According to LDA, Ti3Co3GeSi2 (P-6) ([0001] axis strained uniaxially by +1.5%) has a computed band gap of 0.00 eV.
At the rev-vdW-DF2 level, Hf3SSeTe4 (P3m1) ((0001) plane strained biaxially by -1.6%) shows a density of states within about 0.2 eV of the Fermi energy of 0.283 states/eV per atom, a total energy per atom referenced to zero strain of 4.386 meV atom⁻¹ and an avg. in-plane stress (+ = tension) of -1.687 GPa.
At the r2SCAN+D3(BJ) level, 1T-platinum(IV) selenide shows a wavenumber of the lowest-lying optical phonon at the Brillouin zone centre (negative if imaginary) of 176.2 cm-1.
At the r²SCAN level, Rh7Cd (Fm-3m) shows a theoretical density of 12.10 g cm⁻³, a mean nearest-neighbor separation of 2.724 Å, a lattice constant a of 7.704 Å and a ⟨d_NN⟩ (Cd site, 12-fold coordination) of 2.724 Å.